First-principles data

r2SCAN predicts that Na<sub>3</sub>LuSi<sub>2</sub>O<sub>7</sub> [P6<sub>3</sub>/m] has an energy separation ΔE to the next valence band of 0.00 eV.